Computed values

Within r2SCAN, V₂GaC MAX phase ((0001)-plane biaxial strain: +2%, cell clamped out of plane) is found to have a theoretical band gap of 0.0 eV.

Within HISS+SOC, hexagonal platinum monobismuthide (PtBi) (P6₃/mmc) (in the PtSb lattice) is found to have a theoretical band gap of 0.0 eV. In experiments on unstrained PtBi (B8_1, P63/mmc), the band gap is 0 eV (a metal, no gap).

Within optB88-vdW, hexagonal tricopper antimonide (Cu₃Sb) (P6₃/mmc) is found to have a theoretical band gap of 0.0 eV.

Within evGW0@PBEsol, orthorhombic Ga₂Al₃PAs₄ (Imm2) (in the In₂Al₃PAs₄ lattice) is found to have a theoretical band gap of 1.6 eV.

TiGa7 (Fm-3m) (on the lattice of TiAl7) was studied in HSEsol, where its theoretical band gap equals 0.0 eV.

Within r2SCAN, Li2MgSiS4 (I-4) (+2% biaxial strain in the (001) plane, other dimensions held) is found to have a theoretical band gap of 3.9 eV.

rhombohedral K₅AuAs₂ (R3̄m) was studied in B1WC, where its theoretical band gap equals 1.6 eV.

Within HISS, orthorhombic Pt₆Pd₅Si (Cmmm) is found to have a theoretical band gap of 0.0 eV.

Within AM05, chalcopyrite zinc germanium arsenide ([100] axis strained uniaxially by +2.4%) is found to have a theoretical band gap of 0.0 eV. In the lab, unstrained ZnGeAs2 (I-42d) shows a band gap of 1.15 eV.

Within HSE06, cubic cesium hexafluoroscandate (Cs₃ScF₆) (Fm3̄m) is found to have a theoretical band gap of 8.4 eV.

monoclinic Zr₂Sn₂S₇Se (Cm) was studied in EV93, where its theoretical band gap equals 0.6 eV.

Ni3Pt4Cu (P4/mmm) (at 2.5 GPa) was studied in HSE06, where its theoretical band gap equals 0.0 eV.